With optB88-vdW, we obtain for InCu2O4 (space group I41/a) a magnetic moment per atom of 0.01 μ_B/atom. Calculations on SnPbAuI7 (space group P1) with DFT (r2SCAN) (remark: without LO-TO splitting) yield a highest Γ-point phonon frequency of 186 1/cm. With hybrid DFT (HSE06), we obtain for Sn2Sc6C (space group Fm-3m) (remark: without LO-TO splitting) a highest Γ-point phonon frequency of 513 1/cm. Calculations on Sn2MgSe3 (space group P-3m1) with DFT (r2SCAN) yield a cell volume per atom of 25.2 A^3/atom. Calculations on Mo4W3Ta (space group Pmmm) (at the lattice parameters of TaNb3Mo4) with DFT (PBEsol) yield a lowest optical-branch frequency at the BZ center (negative for an imaginary mode) of 94.20 1/cm. With HSE06+D3(BJ), we obtain for AlAuS2 (space group Pccm) a calculated minimum direct band gap of 2.580 eV and an orientationally averaged effective hole mass (harmonic average) of 0.305 m0. With DFT (PBEsol), we obtain for TiZrSi (space group I4/mmm) an elastic tensor component C33 of 302.5 GPa, an elastic tensor component C44 of 90.11 GPa, a bare in-plane plasma frequency ωp,ab of 3.963 eV, a direction-averaged resistivity scaling figure of merit (ρ0λ) of 11.14 10⁻¹⁶ Ω m², a resistivity–mean free path product in the basal plane of 11.20 10⁻¹⁶ Ω m² and an out-of-plane (c-axis) ρλ product of 11.03 10⁻¹⁶ Ω m². Calculations on In3AlN3Sb (space group P3m1) with DFT (r2SCAN) yield a ρ_calc of 6.082 g/cc, a mean NN distance of 2.147 angstrom, a unit-cell parameter a of 3.686 angstrom, a cell parameter along the c axis of 12.42 angstrom and an average distance from the Sb site to its 4 nearest neighbors of 2.653 angstrom. With DFT (r2SCAN), we obtain for Ca2Ba2SiGeSe8 (space group Pm) (at the lattice parameters of Ba2Ca2SiGeS8) a calculated minimum direct band gap of 2.166 eV. Calculations on AlIn2Ir2 (space group C2/m) with N12 yield a mean density of states in a window of roughly ±0.4 eV centred on EF of 0.336 states/eV per atom. Calculations on VS2 (space group R3m) with PBEsol+SOC yield a mean density of states in a window of roughly ±0.2 eV centred on EF of 0.568 states/eV per atom, a maximum spin magnetic moment on a single atom of 0.724 μ_B and a max. abs. orbital moment on a single atom of 0.005 μ_B. Calculations on In4B3Sb3As4 (space group R3m) with DFT (PBEsol) yield a formation energy of 0.30 eV per atom.